DFT results

Compound; Symmetry; System; Method; Remark; Result; measured
rhombohedral CaMgO2; R-3m, no. 166; temperature: 300; Boltzmann equation in r²SCAN+U; -; "average lattice thermal conductivity at 300 K (r2SCAN+U) 14.77 W/(m·K); lowest directional κL at 300 K (r2SCAN+U, phonon BTE) 14.03 W/(m·K); r2SCAN+U Boltzmann-transport phonon thermal conductivity anisotropy factor (highest/lowest direction) at T = 300 K 1.16; average phonon linewidth-to-frequency ratio at 300 K from the Boltzmann transport equation with r2SCAN+U 1.76 %; relative contribution of phonon coherences to the lattice thermal conductivity at 300 K (BTE, r2SCAN+U) 1.99 %"; -
monoclinic Cu8Fe2O5(PO4)4; C2, no. 5; temperature: 300; Boltzmann equation in r²SCAN+U; without scattering by spins; average lattice thermal conductivity at 300 K (r2SCAN+U) 1.55 W/(m·K); -
tetragonal Ni34Re3O40; I4/mmm, no. 139; -; Boltzmann equation in r²SCAN+U; without scattering by spins; average lattice thermal conductivity at 300 K (r2SCAN+U) 12.8 W/(m·K); -
BaHo2NiO5; Immm; temperature: 300; Boltzmann equation in r²SCAN+U; without scattering by spins; "average lattice thermal conductivity at 300 K (r2SCAN+U) 3.47 W/(m·K); lowest directional κL at 300 K (r2SCAN+U, phonon BTE) 2.78 W/(m·K); r2SCAN+U Boltzmann-transport phonon thermal conductivity anisotropy factor (highest/lowest direction) at T = 300 K 1.46"; -
ZnCo2O4; Fd-3m; temperature: 300; Boltzmann equation in r²SCAN+U; -; "average lattice thermal conductivity at 300 K (r2SCAN+U) 61.5 W/(m·K); lowest directional κL at 300 K (r2SCAN+U, phonon BTE) 61.52 W/(m·K); r2SCAN+U Boltzmann-transport phonon thermal conductivity anisotropy factor (highest/lowest direction) at T = 300 K 1.00; average phonon linewidth-to-frequency ratio at 300 K from the Boltzmann transport equation with r2SCAN+U 0.31 %; relative contribution of phonon coherences to the lattice thermal conductivity at 300 K (BTE, r2SCAN+U) 1.14 %"; -
NiAsO3; P-31m; temperature: 300; Boltzmann equation in r²SCAN+U; without scattering by spins; "average lattice thermal conductivity at 300 K (r2SCAN+U) 19.1 W/(m·K); lowest directional κL at 300 K (r2SCAN+U, phonon BTE) 14.75 W/(m·K); r2SCAN+U Boltzmann-transport phonon thermal conductivity anisotropy factor (highest/lowest direction) at T = 300 K 1.44"; -
triclinic Gd3CuO6; P-1, no. 2; temperature: 300; Boltzmann equation in r²SCAN+U; without scattering by spins; "average lattice thermal conductivity at 300 K (r2SCAN+U) 3.53 W/(m·K); lowest directional κL at 300 K (r2SCAN+U, phonon BTE) 2.96 W/(m·K); r2SCAN+U Boltzmann-transport phonon thermal conductivity anisotropy factor (highest/lowest direction) at T = 300 K 1.36"; -
M'-LuTaO4; P2/c, no. 13; temperature: 300; Boltzmann equation in r²SCAN+U; -; "average lattice thermal conductivity at 300 K (r2SCAN+U) 4.79 W/(m·K); lowest directional κL at 300 K (r2SCAN+U, phonon BTE) 3.02 W/(m·K); r2SCAN+U Boltzmann-transport phonon thermal conductivity anisotropy factor (highest/lowest direction) at T = 300 K 2.01; average phonon linewidth-to-frequency ratio at 300 K from the Boltzmann transport equation with r2SCAN+U 2.27 %; relative contribution of phonon coherences to the lattice thermal conductivity at 300 K (BTE, r2SCAN+U) 7.10 %"; -
spinel CoGa2O4; -; temperature: 300; Boltzmann equation in r²SCAN+U; without scattering by spins; "average lattice thermal conductivity at 300 K (r2SCAN+U) 24.13 W/(m·K); lowest directional κL at 300 K (r2SCAN+U, phonon BTE) 24.13 W/(m·K); r2SCAN+U Boltzmann-transport phonon thermal conductivity anisotropy factor (highest/lowest direction) at T = 300 K 1.00"; thermal conductivity 13.4 W/(m K) (spinel, single crystal, 298 K)
double perovskite Ba2NiMoO6; -; temperature: 300; Boltzmann equation in r²SCAN+U; without scattering by spins; "average lattice thermal conductivity at 300 K (r2SCAN+U) 6.60 W/(m·K); lowest directional κL at 300 K (r2SCAN+U, phonon BTE) 6.60 W/(m·K); r2SCAN+U Boltzmann-transport phonon thermal conductivity anisotropy factor (highest/lowest direction) at T = 300 K 1.00"; -
orthorhombic TiV2O4; Cmmm, no. 65; temperature: 300; Boltzmann equation in r²SCAN+U; without scattering by spins; "average lattice thermal conductivity at 300 K (r2SCAN+U) 12.5 W/(m·K); lowest directional κL at 300 K (r2SCAN+U, phonon BTE) 8.33 W/(m·K); r2SCAN+U Boltzmann-transport phonon thermal conductivity anisotropy factor (highest/lowest direction) at T = 300 K 2.29"; -
monoclinic BaMnV2O8; C2/c, no. 15; temperature: 300; Boltzmann equation in r²SCAN+U; without scattering by spins; "average lattice thermal conductivity at 300 K (r2SCAN+U) 2.41 W/(m·K); lowest directional κL at 300 K (r2SCAN+U, phonon BTE) 1.96 W/(m·K); r2SCAN+U Boltzmann-transport phonon thermal conductivity anisotropy factor (highest/lowest direction) at T = 300 K 1.62"; -
Cu3SiO5; C2/m; temperature: 300; Boltzmann equation in r²SCAN+U; without scattering by spins; "average lattice thermal conductivity at 300 K (r2SCAN+U) 4.34 W/(m·K); lowest directional κL at 300 K (r2SCAN+U, phonon BTE) 2.59 W/(m·K); r2SCAN+U Boltzmann-transport phonon thermal conductivity anisotropy factor (highest/lowest direction) at T = 300 K 2.70"; -
normal spinel Mg2TiO4; Fd-3m; temperature: 300; Boltzmann equation in r²SCAN+U; -; "average lattice thermal conductivity at 300 K (r2SCAN+U) 28.48 W/(m·K); lowest directional κL at 300 K (r2SCAN+U, phonon BTE) 28.48 W/(m·K); r2SCAN+U Boltzmann-transport phonon thermal conductivity anisotropy factor (highest/lowest direction) at T = 300 K 1.00; average frequency-normalised phonon broadening at 300 K at the r2SCAN+U level 0.9 %; relative contribution of phonon coherences to the lattice thermal conductivity at 300 K (BTE, r2SCAN+U) 3.00 %"; -
MnVO4; Cmcm; temperature: 300; Boltzmann equation in r²SCAN+U; without scattering by spins; "average lattice thermal conductivity at 300 K (r2SCAN+U) 6.43 W/(m·K); lowest directional κL at 300 K (r2SCAN+U, phonon BTE) 5.16 W/(m·K); r2SCAN+U Boltzmann-transport phonon thermal conductivity anisotropy factor (highest/lowest direction) at T = 300 K 1.37"; -
tetragonal NiTeO4; I41md, no. 109; temperature: 300; Boltzmann equation in r²SCAN+U; without scattering by spins; "average lattice thermal conductivity at 300 K (r2SCAN+U) 18.59 W/(m·K); lowest directional κL at 300 K (r2SCAN+U, phonon BTE) 17.90 W/(m·K); r2SCAN+U Boltzmann-transport phonon thermal conductivity anisotropy factor (highest/lowest direction) at T = 300 K 1.12"; -
rhombohedral Li4CrCl6F; R3m, no. 160; temperature: 300; Boltzmann equation in r²SCAN+U; without scattering by spins; "average lattice thermal conductivity at 300 K (r2SCAN+U) 2.08 W/(m·K); lowest directional κL at 300 K (r2SCAN+U, phonon BTE) 1.70 W/(m·K); r2SCAN+U Boltzmann-transport phonon thermal conductivity anisotropy factor (highest/lowest direction) at T = 300 K 1.67"; -
monoclinic HfVO4; P2/c, no. 13; temperature: 300; Boltzmann equation in r²SCAN+U; without scattering by spins; "average lattice thermal conductivity at 300 K (r2SCAN+U) 8.59 W/(m·K); lowest directional κL at 300 K (r2SCAN+U, phonon BTE) 6.38 W/(m·K); r2SCAN+U Boltzmann-transport phonon thermal conductivity anisotropy factor (highest/lowest direction) at T = 300 K 1.57"; -
double perovskite Ba2NiWO6; -; temperature: 300; Boltzmann equation in r²SCAN+U; without scattering by spins; "average lattice thermal conductivity at 300 K (r2SCAN+U) 6.19 W/(m·K); lowest directional κL at 300 K (r2SCAN+U, phonon BTE) 6.19 W/(m·K); r2SCAN+U Boltzmann-transport phonon thermal conductivity anisotropy factor (highest/lowest direction) at T = 300 K 1.00"; -